{"formula": "Si3Ge5", "sg": "P-43m", "xc": "MACE-MPA-0 (machine-learned potential)", "formation energy from the elements [eV per atom]": 0.02}
{"formula": "gallium vanadate (GaVO4)", "sg": "Pmc21", "xc": "PBEsol", "remark": "doubtful: it includes the strain energy of another functional's geometry", "formation energy from the elements [eV per atom]": -1.99}
{"formula": "Hf2VRh", "sg": "I41/amd", "xc": "LAK", "remark": "doubtful: it includes the strain energy of another functional's geometry", "formation energy from the elements [eV per atom]": -0.40}
{"formula": "GeSi3O8", "sg": "R3m", "xc": "PBEsol", "formation energy from the elements [eV per atom]": -2.50}
{"formula": "Sr3Co2MoO9", "sg": "P63/mmc", "xc": "PBE+U", "formation energy from the elements [eV per atom]": -2.38}
{"formula": "La2O3", "sg": "R-3c", "xc": "PBE+D3(BJ)", "remark": "doubtful: it includes the strain energy of another functional's geometry", "formation energy from the elements [eV per atom]": -3.37, "observed": "La2O3 (P-3m1): formation enthalpy -1795 kJ/mol"}
{"formula": "InGaPAs", "sg": "P3m1", "xc": "MACE-MPA-0 (machine-learned potential)", "formation energy from the elements [eV per atom]": -0.30}
{"formula": "SnSi6Ge7", "sg": "R3", "xc": "rVV10", "remark": "doubtful: it includes the strain energy of another functional's geometry", "formation energy from the elements [eV per atom]": 0.06}
{"formula": "AgBiCl4", "sg": "C2/m", "xc": "vdW-DF-C09", "formation energy from the elements [eV per atom]": -1.01}
{"formula": "TiNbWC3", "sg": "P3m1", "xc": "PBEsol", "formation energy from the elements [eV per atom]": -0.52}
{"formula": "TaNbP2", "sg": "Imm2", "xc": "PBE", "formation energy from the elements [eV per atom]": -1.01}
{"formula": "Sr2NbPbO6", "sg": "P4/mmm", "xc": "PBE", "formation energy from the elements [eV per atom]": -2.32}
{"formula": "Mg2AuAgZn2", "sg": "P-6m2", "xc": "PBEsol", "remark": "doubtful: it includes the strain energy of another functional's geometry", "formation energy from the elements [eV per atom]": -0.27}
{"formula": "AuLi2AsO4", "sg": "P-42m", "xc": "SevenNet-l3i5 (machine-learned potential)", "formation energy from the elements [eV per atom]": -1.29}
{"formula": "B3AlN2P2", "sg": "P3m1", "xc": "PBEsol", "formation energy from the elements [eV per atom]": -0.51}
{"formula": "TaZrN2", "sg": "P-6", "xc": "RPBE", "remark": "doubtful: it includes the strain energy of another functional's geometry", "formation energy from the elements [eV per atom]": -1.19}